| Compound | Space group | Case | Method | Remark | Result |
|---|---|---|---|---|---|
| tungsten carbide (WC) | P-6m2, no. 187 | interstitial phosphorus diffusion, ground state P_C with the C atom pushed out, fast direction lying in (001), p(P2) = 1 bar, infinite dilution, compound formation suppressed | RPBE + harmonic transition-state theory on rescaled r2SCAN geometries and vibrations | not checked against measurements; the small cell strains the interstitial, raising its energy; the small cell strains the saddle, raising its energy; the barrier within one plane is at rougher settings; one saddle of the network is mostly a move of host atoms, with an assumed prefactor; one hop wasn't confirmed by a DFT saddle, so a barrier may be higher | base-10 logarithm of the permeability in atoms per meter per second at 100 °C -81.3; base-10 logarithm of the permeability in atoms per meter per second at 400 °C -37.4; base-10 logarithm of the permeability in atoms per meter per second at 800 °C -17.0 |
| amorphous Al2O3 on amorphous InGa3Zn2O8 | - | O atom (bonded to 3 Al at 1.78 to 1.81 Å; 2.6 Å from the defect's centre; 5.3 Å into the amorphous Al2O3 from the other interface) at an O vacancy with added N (charge -1; 5.4 Å into the amorphous Al2O3 from the interface) in a stack | PBEsol ΔSCF on HSE06 geometries | atoms' shifts narrowly missed their lab check; one small model of the interface; includes a wider rearrangement of the stack | O 1s BE shift vs. the same atom without the defect -0.33 eV; O 1s initial-state shift referenced to the same atom without the defect -0.30 eV; contribution of final-state screening to the oxygen 1s XPS shift compared with the same atom without the defect -0.03 eV |
| α-quartz O2Si | P3221, no. 154 | carbon–hydrogen complex (C_{Si}–H_{i}), spin magnetic moments of 0 and 1 μB in charge states +1 and 0, respectively, metastable in charge state +1 | DFT-r2SCAN | it has rearranged away from the named sites; one charge is never the lowest (negative U); one vibration describes it poorly; from an extrapolated curve; such barriers missed their lab check, and real ones can be far lower | classical electron trapping barrier from configuration-coordinate potential energy curves, defect charge +1 before capture 0.18 eV |
| hydroxylated α-Al2O3(0001) surface with 15.3 bridging OH groups per nm² | - | band of the Al-O stretch of OH bonded to two Al and Hf (mixed with the C-C stretch of CH3 bonded to C; one mode per cell) at the reacting site after the step O-H* + Hf(MeCp)2Me(OMe) → O-Hf(MeCp)2(OMe)* + CH4, supercell cross-section 1.4 nm² | DFT-PBEsol | the product may have lower forms | avg. bond length (stretching bonds) 1.863 Å |
| monoclinic O2Zr | - | hafnium–nitrogen complex (Hf_{Zr}–N_{O}), charge +4, at a 3-fold site of O, C1 symmetry, local vibrational mode: the 2nd highest of 2, an asymmetric O-N-O stretch | HSE06 at r2SCAN's lattice | its lab check passed, but had no case like this | harmonic wavenumber ν̃ 1032 1/cm |
| HfO2/Ge(001) interface with a nearby oxygen vacancy | - | 0.4 Å into the amorphous HfO2 from interface 1, the upper (001) face of Ge against HfO2, at a site bonded to 2 Ge + 1 Hf, Fermi level at the VBM of Ge, against O2 molecules | HISS | one site in one model; includes a wider rearrangement of the stack; not checked against measurements | formation energy of the defect with charge q = -1 4.68 eV |
| pair of neutral Lu atoms in vacuum | - | lowest electronic state found, relative to the separated-atom limit | scalar-relativistic Hartree-Fock | not checked against measurements | interaction energy at a separation of 2.6 Å -0.135 eV |
| MgZnO2 (Pmc21) with 12.5% of the Mg sites occupied by Ga (2.6×10²¹ cm⁻³) | - | non-SOC calculation, ordered alloy host at its undoped r2SCAN lattice constants, periodic neutral impurity array | TASK on r2SCAN geometries | not checked against measurements | EF relative to the CB edge (undoped host, equal number of excess electrons, jellium countercharge) 1.511 eV |
| the gas-phase ion-pair formation e⁻ + ZrCl2(OMe)2 → ZrCl(OMe)2⁺ + Cl⁻ + e⁻ | - | - | CCSD(T)//ωB97X-D3(BJ) | not checked against measurements | 0 K thermochemical threshold energy 8.06 eV |
| the reaction Rh(acac)(cod)* → Rh(CH3C(O)CHC(CH2)O)(cod)* + H* on Rh(211) precovered with 4.5 Si per nm² | - | 1.78 nm² cell, acac: acetylacetonate, cod: 1,5-cyclooctadiene | rev-vdW-DF2 | - | r(C···H) of the scissile bond in the transition structure 1.50 Å; ν_imag of the transition state (magnitude, slab frozen) 919 1/cm; q_ads(TS), net Bader charge -1.37 e; ΔZPE‡ (forward) -0.18 eV |
| clean GaSb(110) slab | - | etch step (*Sb)2GaF → the surface without it + GaF(g) (GaF leaving; once the site has reacted with 1 HF), 1.58 nm^2 surface supercell | RPBE//r2SCAN+rVV10 | not checked against measurements | energy of reaction with the products at infinite separation 0.69 eV; desorption energy of the product molecule 0.40 eV |
| reaction Ru(PF3)* → Ru* + PF3* on Ru(0001) precovered with 5.9 CO per nm² | - | cell cross-section 1.02 nm^2 | r2SCAN+rVV10//rev-vdW-DF2 | this method puts whole depositions too far uphill; a bond is so stretched that an adsorbate may be little more than its pieces; a ligand is bound by another atom than usual | ΔEr (each adsorbed species calculated separately) -0.07 eV |
| amorphous In-Ga-Zn oxide (In:Ga:Zn = 2:1:2) | - | O vacancy holding one H (charge 0; as H on metal; the missing O was bonded to 1 In and 3 Zn; nearest metals Zn at 1.8 Å, Zn at 2.3 Å, Zn at 2.3 Å, In at 3.1 Å and Zn at 3.6 Å) | DFT-HSE06 | not checked against measurements; a learned potential made the glass | E(q) − [E(q+1) + E(q−1)]/2 (positive means charge state q is never stable) 1.54 eV |
| clean C54-TiSi2(001) | - | surface Ti atom (bonded to 7 Si, and to 5 C of the adsorbate; 0.4 Å above the adsorbate-free surface's top heavy atom) beside reacted TiCp(NMe2)3 (split into C6H18N3Ti (on Si and Ti) and C5H5 (on Ti)), coverage = 0.64/nm2 | PBEsol ΔSCF on r2SCAN+rVV10 geometries | its lab check passed, but had no case like this; the thin slab distorts; the surface is metastable, as it has a lower form; its calibration, in a metal, may not carry over; other products may be lower | Ti 2p3/2 binding energy (referenced to the Fermi level, calibrated to one measured line) 454.22 eV |
| polar orthorhombic (Pca21) Hf0.5Zr0.5O2 with Al on 6.25% of the cation sites and Ta on 6.25% of the cation sites | - | coherent with the (001) plane of the polar phase at 0% biaxial strain, in its own most stable orientation, one SQS supercell (Hf14Zr14Al2Ta2O64) | r2SCAN+rVV10 | - | ECN of Al 5.7; average bond length lav of Al 1.960 Å; ECN of Hf 6.6; average bond length lav of Hf 2.122 Å; ECN of Zr 6.6; average bond length lav of Zr 2.139 Å |
| C-type O3Y2 | - | iron dopant on an yttrium site (Fe_{Y}), charge +1, spin 2, on the Y site with 6 O at a mean 2.28 Å, about Ci symmetry, nucleus: Fe with 6 O at 1.94 to 2.26 Å, part of the defect and with the most spin | DD-PBE0 on HSE06 geometries | transition-metal guests' couplings missed their lab check; the orbital term is left out, and may be large | isotropic component of the ⁵⁷Fe A tensor -12.9 MHz; anisotropic ⁵⁷Fe hyperfine coupling constant b (A∥ = a + 2b) 2.67 MHz |